First-principles data

Cs3Tl2InO6 in C2/m, #12; r²SCAN+D4; static dielectric constant κ 15.1
Al2Si2S3O3 in P1, #1; r2SCAN; static dielectric constant κ 10.1
CsNaSeF6 in P312, #149; PBEsol; static dielectric constant κ 8.1
Rb2K3AuO2Te in Pmm2; PBEsol; static dielectric constant κ 7.9